{"compound": "TiIr3O8", "space_group": "C2/m", "system": "uniaxial strain ε = +3.6% along [010]", "method": "PBEsol+U", "density of states within about 0.4 eV of the Fermi level [states/eV per atom]": 0.427}
{"compound": "WMoSe3Te", "system": "sheet, uniaxial Δa/a_0 = +1.5%, with a the shortest lattice vector", "method": "HSE06@PBE", "calculated band gap [eV]": 1.9}
{"compound": "SbSe3", "space_group": "P4/mmm", "method": "PBE", "remark": "without LO-TO splitting", "top optical phonon [cm-1]": 113}
{"compound": "W3Mo5N8", "space_group": "Pmm2", "system": "Pmm2-ordered, unlike-pair fraction 44%", "method": "LDA", "calculated band gap [eV]": 0.0}